WAl (space group Fd-3m), (111) surface, 10.8 Å film
functional: mBEEF
WF: 4.75 eV

CsRbPdSe2 (space group No. 44)
functional: r2SCAN meta-GGA
volume: 31.3 Å^3/atom

Ni3Cu (space group No. 123), (110)-oriented surface, 3.5 Å thick film
functional: HSE06 hybrid DFT
remark: doubtful: the run may have ended in a false, metastable or unconverged electronic or spin state
mean density of states in a window of roughly ±0.2 eV centred on E_F: 0.263 states/eV per atom
spin polarization near the Fermi level: -4.50 %
largest on-site spin moment: 0.899 μB

Tl4InI5, (010) film, about 10 Å thick
functional: HISS
EA: 2.80 eV

Ge7S2Se3Te2 (space group Cm), neutral F interstitial, 42-atom cell, from the pure elements
functional: PET-MAD-S 1.6 (machine-learned potential)
remark: doubtful: the cells may differ in a second way, such as a distortion that only some of them made, so their differences needn't come from the stated change
formation energy: -2.45 eV

TiMo2NbSe8 (space group No. 25)
functional: SOGGA11
mean density of states in a window of roughly ±0.4 eV centred on E_F: 0.586 states/eV per atom

Zn2PBr (space group No. 115), neutral phosphorus-on-zinc antisite defect (PZn), supercell of 32 atoms
functional: r2SCAN meta-GGA
average nearest-neighbor outward relaxation at the defect site: -0.048 Å
largest host-atom relaxation distance: 0.439 Å

CaLaSi2 (space group No. 63), (001)-oriented surface, 9.8 Å thick film
functional: r2SCAN meta-GGA
WF: 3.74 eV

PtSiS, (100)-oriented film, approximately 9 Å thick, with O on the outermost S sites
functional: HSE06 hybrid DFT
theoretical E_gap: 0.82 eV

Sc4SbS3 (space group No. 194), lead-on-antimony substitution (PbSb), on 1 of 6 sublattice sites
functional: OFR2
remark: doubtful: it includes the strain energy of another functional's geometry
ΔE_sub: 1.29 eV

K4NaLiP2 (space group No. 12)
functional: GGA-PBEsol
remark: doubtful: the cell and its end members may not have kept one structure
K2NaP–K2LiP mixing energy (P63/mmc endmembers as reference): 6.021 meV per atom

Nb2S5 (space group No. 15)
functional: mBJ
theoretical E_gap: 0.68 eV

Sr2GeO4 (space group No. 139), neutral oxygen vacancy (VO) (next to 2 Ge), 35-atom cell, chemical potentials of the pure elements
functional: r2SCAN meta-GGA
formation energy: 5.06 eV

stannite Cu2CdSnTe4, selenium-on-cadmium substitution (SeCd), on 1 of 4 sublattice sites
functional: PET-OMAD-S (machine-learned potential)
ΔE_sub: 1.70 eV

Sc3S2 (space group No. 166), (11-20)-oriented surface, 5.3 Å thick film
functional: DFT-LDA
WF: 2.84 eV

Mg2Pd5Ag5 (space group No. 12)
functional: EAM (force field)
remark: doubtful: it relaxed to a cell whose proportions differ from the given one's by over 8%
G_VRH: 27.91 GPa
Young's modulus (Voigt–Reuss–Hill average): 76.68 GPa
maximum zone-centre phonon frequency ω_max of the modelled cell: 310.2 1/cm
polycrystalline Poisson's ratio ν (Hill average): 0.374
polycrystalline longitudinal elastic wave velocity v_l: 3.866 km/s
polycrystalline transverse sound velocity: 1.735 km/s

LaZnHfAs3 (space group No. 11), neutral arsenic vacancy (VAs) (next to 2 Hf, 3 La and 1 Zn), 24-atom cell, chemical potentials of the pure elements
functional: r2SCAN meta-GGA
formation energy: 2.58 eV

Hg2SnSiAs4 (space group No. 82), (100)-oriented surface, 9.0 Å thick film
functional: r2SCAN meta-GGA
theoretical E_gap: 0.82 eV

Zr2VCN2 (space group No. 156), iron-on-vanadium substitution (Fe_V), on 1 of 4 sublattice sites
functional: HSE06 hybrid DFT
net magnetic moment of the simulation cell (spin only): 6.267 μB
largest on-site spin moment: 3.473 μB

Ba2Pd3Ga4Sn (space group No. 21), lanthanum-on-barium substitution (LaBa), on 1 of 6 sublattice sites
functional: r2SCAN meta-GGA
mean density of states in a window of roughly ±0.4 eV centred on E_F: 0.515 states/eV per atom

Ba2Mg4Sn3Ge (space group P-4m2)
functional: r2SCAN meta-GGA
mean density of states in a window of roughly ±0.4 eV centred on E_F: 0.272 states/eV per atom

ZrNb2VN4 (space group No. 25)
functional: HSE12s
mean density of states in a window of roughly ±0.4 eV centred on E_F: 0.289 states/eV per atom

LaScCu4 (space group No. 65), iron-on-copper substitution (FeCu), on 1 of 16 sublattice sites
functional: r2SCAN+rVV10
remark: doubtful: it includes the strain energy of another functional's geometry
ΔE_sub: 1.08 eV

TaNbMo2 (space group No. 35), (010)-oriented surface, 11.4 Å thick film
functional: r2SCAN+SOC
remark: doubtful: it includes the strain energy of another functional's geometry
surface energy σ: 2.69 J m⁻²